First-principles data

Compound & Method & Remark & Activation barrier relative to the adsorbed reactant [eV] \\
\hline
bond scission of adsorbed MoOF that gives MoO* and F* on molybdenum (111) & rev-vdW-DF2 & this method missed its lab check & 0.42 \\